1. Pt(111), with a quarter layer of O in fcc hollows (2×2), C atom (in C5H5Ru; bonded to H, 2 C and Ru; one of 5 alike) of the adsorbed product of the step RuCp2 → Ru(C5H5)* + C5H5*, coverage 0.94 per nm²: PBEsol ΔSCF on r²SCAN+rVV10 geometries (remark: not checked against measurements; the program warned about the relaxation's electronic state; the product may have lower forms) C 1s core-level shift relative to C bonded to H, 2 C and Ru in gas-phase RuCp2 (adsorbate-free surface's work function added) 0.26 eV
2. orthorhombic Hf0.5Zr0.5O2 MIM structure (W(001) electrodes, O excess of 6.0 atoms/nm²), O atom (bonded to 2 Zr at 2.02 to 2.20 Å and 1 W at 2.09 Å; 2.4 Å from the defect's centre; 1.8 Å into the orthorhombic Hf0.5Zr0.5O2 from the electrode's outer plane that the polarization points towards) at F on O's site (2.4 Å into the orthorhombic Hf0.5Zr0.5O2 from the electrode's outer plane that the polarization points towards) in a stack: PBEsol ΔSCF on r²SCAN geometries (remark: atoms' shifts narrowly missed their lab check; one small model of the interface; the stack has a lower, rebuilt form; the shift's zero is unsure by a few tenths of an eV) O 1s core-level binding-energy shift relative to the mean line 3 to 5.5 Å from the metal in the defect-free orthorhombic Hf0.5Zr0.5O2 -0.38 eV, initial-state part of the O 1s shift (relative to the mean line 3 to 5.5 Å from the metal in the orthorhombic Hf0.5Zr0.5O2 without the defect) 0.21 eV, final-state (screening) part of the O 1s shift (relative to the mean line 3 to 5.5 Å from the metal in the orthorhombic Hf0.5Zr0.5O2 without the defect) -0.59 eV
3. a-Ga-Zn-O (cation ratio Ga:Zn = 2:1), O atom (neighbours Zn at 1.88 Å (which has 4 O), Zn at 1.91 Å (4 O), Zn at 1.95 Å (5 O); 2.32 Å from the defect) at an O vacancy (charge 0; the missing O was bonded to 2 Ga and 2 Zn; nearest metals Ga at 1.4 Å, Ga at 1.6 Å, Zn at 2.1 Å, Zn at 2.6 Å and Ga at 3.4 Å), broadening of 1 eV, energy axis shifted so the ZnO peak matches experiment: r²SCAN with a full core hole (remark: such values missed their lab check; a learned potential made the glass) O K-edge absorption onset at a cross section of 0.25 Mb 531.36 eV, O K-edge XAS centroid (528–548 eV) 538.82 eV, location of the 1st of 4 maxima in the O K-edge absorption cross-section 535.1 eV, O K-edge XAS peak position (peak 2 of 4) 539.7 eV, energy of the 3rd of 4 peaks in the O K-edge XAS spectrum 541.9 eV, O K-edge NEXAFS peak position (4th of 4) 545.7 eV
4. bare wurtzite ZnO(10-10) surface, Al atom (in C4H10AlO; bonded to O and C, and to 2 O of the surface) of the adsorbed product of the step AlMe2(OiPr) → AlMe(OiPr)* + Me*, 0.75 nm⁻² coverage: PBEsol ΔSCF on r²SCAN+rVV10 geometries (remark: its lab check passed, but had no case like this; its calibration, in a metal, may not carry over; the product may have lower forms) Al 2p3/2 BE (vs. E_vac of the adsorbate-free surface, one-point calibration to experiment) 78.78 eV
5. shorted MIM capacitor with a wurtzite GaN(0001) layer and SrRuO3(001) electrodes (RuO2 termination), 8 cation planes thick, cubic perovskite SrRuO3 strained to fit the film, single domain, at the interface that the polarization points away from: r²SCAN+rVV10 (remark: not checked against measurements; an electrode reconstructed; an interface reacted) areal density of N-N bonds 1.3 per nm², shortest length of N-N bonds 1.29 Å, mean length of N-N bonds 1.29 Å
6. amorphous In-Ga-Zn oxide (In:Ga:Zn = 3:1:1), metal with a share of the trapped electrons at an O vacancy (charge 0): HSE06 ΔSCF on r²SCAN geometries (remark: not checked against measurements; a learned potential made the glass; some sites may ionize in a larger cell; some sites include a lasting rearrangement of the glass) mean Ga 2p core-level binding-energy shift over 11 Ga sites (relative to the Ga mean in the defect-free film) -0.26 eV, lowest Ga 2p binding energy shift among 11 Ga sites with respect to the Ga average in the defect-free film -0.72 eV, Ga 2p core-level shift (CLS) from the mean Ga 2p BE of the defect-free film, maximum across the 11 sites that are Ga 0.39 eV, 1σ width of the Ga 2p core-level shift (CLS) distribution for the 11 sites where that species is Ga 0.36 eV, Ga 2p core-level shift (CLS) averaged over the 7 sites with 3 O as bonded neighbours and referenced to the mean Ga binding energy in the defect-free film -0.40 eV, Ga 2p core-level shift (CLS) averaged over the 4 sites with 4 O as bonded neighbours and referenced to the mean Ga binding energy in the defect-free film -0.01 eV
7. the reaction CH3CCHC* → CH2CCHC* + H* on Al/Ru-terminated RuAl(110): RPBE//rev-vdW-DF2 activation barrier relative to the adsorbed reactant 0.41 eV
8. a-In-Zn-O (cation ratio In:Zn = 2:1), O atom (bonded to 3 In and 1 Zn; 3.20 Å from the defect) at an O vacancy holding two H (charge 0; as two H on metals; the missing O was bonded to 4 In; nearest metals In at 1.7 Å, In at 2.4 Å, In at 2.4 Å, In at 2.8 Å and Zn at 3.7 Å): r²SCAN (remark: such values missed their lab check; a learned potential made the glass; includes a lasting rearrangement of the glass) oxygen-17 quadrupolar coupling C_Q 1.65 MHz, EFG asymmetry parameter η 0.52
9. a free-standing (10-10) film of 4 cation layers cut from hexagonal (P-3m1) La2O3, indexed on a 3.9 × 3.9 × 6.1 Å cell, 2×1 cell, with 5 H2O taken up on each face per 48 Å² cell: one-shot HSE06 on r²SCAN+rVV10 orbitals and geometries (remark: not checked against measurements; sensitive to the arrangement of H; the k-mesh can miss a band edge) E_ea relative to the bulk conduction-band edge (mean of both sides) 0.80 eV
10. a-In-Ga-O (cation ratio In:Ga = 1:5), O atom (neighbours Ga at 1.98 Å (which has 6 O), In at 2.11 Å (5 O), In at 2.12 Å (5 O)), no defects, quench #7, broadening = 1 eV, energy calibrated to expt. ZnO peak: r²SCAN with half a core hole (remark: not checked against measurements; a learned potential made the glass) cross section at the 1st of 5 maxima in the O K-edge NEXAFS spectrum 0.73 Mb, oxygen K-edge photoabsorption cross section at peak 2 of 5 0.97 Mb, O K-edge XAS peak height (absolute cross section, 3rd of 5 peaks) 0.97 Mb, cross section at the 4th of 5 maxima in the O K-edge XANES 0.90 Mb, cross section at the 5th of 5 maxima in the O K-edge XANES 0.45 Mb
11. C2H5(ads) on Mo(110) with an initial EtCp coverage of 2.3 per nm², 1.75 nm² of surface per periodic cell: RPBE//rev-vdW-DF2 (remark: the same calculation in rev-vdW-DF2 missed its lab check on clean surfaces) reaction energy of formation from gaseous CH4 and gaseous H2 2.16 eV
12. alpha-alumina (No. 167), substitutional As on the O site (AsO), net magnetization 1 μB (q = 0), 0 μB (q = -1): r²SCAN offset ΔQ of the potential energy curve minima for charge states 0 and -1 1.25 amu^½ Å, ΔR_max between charge states 0 and -1 0.12 Å